DFT-r2SCAN gives AlTaTe4 in P2/m a computed band gap Eg of 0.00 eV.
DFT-r2SCAN gives a (001) film of MoGe2 (about 12 Å thick, with As for the outermost Ge) a computed band gap Eg of 0.00 eV.